With LDA, we obtain for orthorhombic TiV$_{2}$Mo$_{9}$ in Immm (remark: doubtful: it includes the strain energy of another functional's geometry) a ΔH$_{mix}$ relative to VMo$_{3}$ (Fm-3m) and TiMo$_{3}$ (Fm-3m) of -3.369 meV atom⁻¹.